Formula  Space group  Case  Method  Remark  Result
intermetallic Mg2Au9Ag  #123  -  r²SCAN  -  mean density of states in a window of roughly ±0.4 eV centred on EF 0.281 states/eV per atom
thortveitite (Sc2Si2O7)  #12  scandium-site lead, 1 out of 6  vdW-DF-cx  -  calculated largest spacing between adjacent energy levels near the Fermi level 3.213 eV; calculated energy gap between occupied and unoccupied states 0.224 eV
intermetallic Y5CuGa4(110)  #123  d_slab = 9.8 Å  HSE  doubtful: it includes the strain energy of another functional's geometry  surface energy σ 1.06 J/m2
Zn4SSeTe2  #160  -  HISS  -  calculated largest spacing between adjacent energy levels near the Fermi level 1.740 eV; calculated energy gap between occupied and unoccupied states 1.740 eV
intermetallic Hf2NbAl  #63  -  GGA-PBEsol  -  B0 129 GPa
GdCuO2 (gadolinium copper oxide)  -  film, in (11-20) orientation,, slab thickness of about 7 Å, indexed in the ordered cell, Gd atoms nearest the surface replaced with La  GGA-PBEsol  -  highest spin magnetic moment among all atomic sites 6.817 Bohr magnetons
Co6HfGe4 (cobalt hafnium germanide)  #187  -  HSE  -  mean density of states in a window of roughly ±0.4 eV centred on EF 0.293 states/eV per atom
intermetallic Zr2Zn3(100)  #127  d_slab = 9.7 Å  HSE  doubtful: it includes the strain energy of another functional's geometry  surface energy σ 1.84 J/m2
NaCd2InS4 (sodium cadmium indium sulfide)  #121  (100) surface, d_slab = 15.1 Å  GGA-PBEsol  -  electron affinity χ 4.56 eV
NbWIrO9 (niobium tungsten iridium oxide)  #143  oxygen-site nitrogen (next to 1 Ir and 1 W), 1 out of 27  r²SCAN  -  mean density of states in a window of roughly ±0.4 eV centred on EF 0.289 states/eV per atom
Zr4Sn2CN  #164  neutral tin antisite on the zirconium site (next to 3 C), supercell size: 32 atoms  HSE  -  mean density of states in a window of roughly ±0.4 eV centred on EF 0.346 states/eV per atom
Zn3V2O8  R-3m  -  PET-OMAD-S+D3(BJ) (machine-learned potential)  -  c44 62.95 GPa; highest phonon frequency at q = 0 for the cell used in the calculation 844.7 cm^-1; Voigt-Reuss-Hill Poisson ratio ν_VRH 0.316; isotropic aggregate VP 6.498 km s⁻¹; transverse elastic wave velocity in the polycrystal 3.370 km s⁻¹; θD from elastic constants 508.6 K